Calculated properties

Ti2Al3 (space group Fmmm)
functional: PBEsol
mean density of states in a window of roughly ±0.4 eV centred on EF: 0.722 states/eV per atom

Pd2Te3 (space group R-3m), neutral Pd interstitial, 35-atom cell
functional: LDA
mean density of states in a window of roughly ±0.4 eV centred on EF: 0.548 states/eV per atom

Ba3 I2 Si1 (space group Fddd), (0 1 0) slab, slab thickness = 10.4 Å
functional: PBEsol
electron affinity χ: 2.4 eV

Ir1 Li1 Mn1 O6 (space group P312), (11-20) slab, slab thickness = 5.0 Å
functional: PBEsol
largest atomic spin magnetic moment: 1.299 μ_B

Ir1 Pd1 Si2 (space group Pmc2_1)
functional: BEEF-vdW
mean density of states in a window of roughly ±0.2 eV centred on EF: 0.215 states/eV per atom

Co1 Fe1 Mn1 V1 (space group F-43m)
functional: r²SCAN
remark: doubtful
lattice constant a: 5.822 Å

La2 N2 Te2 Ti1 (space group I4/mmm)
functional: HSE06
theoretical energy band gap: 0.5 eV

CaMg3 (space group P63/mmc), (10-11) surface, 15.7 Å film
functional: r²SCAN
workfunction: 3.5 eV

Li2 Lu1 S4 Y1 (space group I-4m2)
functional: HSE06
electron band mass: 0.36 m0

scheelite-type YVO4, Ge_V, x_Ge = 12.5%
functional: PBEsol
total spin moment per cell: 0.909 μ_B
largest atomic spin magnetic moment: 0.093 μ_B

Ir1 V9 (space group C2/m)
functional: HSEsol+SOC
theoretical energy band gap: 0.0 eV

TaV2Ru (space group F-43m), (110) surface, 6.5 Å film
functional: r²SCAN+SOC
workfunction: 4.7 eV